We ran DFT-r2SCAN on the (C_N–S_N) defect complex in wurtzite aluminum nitride [P63mc] (charge state +1, Cs symmetry) and found that its ⟨d(C–Al)⟩ over 3 Al neighbors of the defect C is 1.932 Å and its total spin moment m_spin is 1 Bohr magnetons.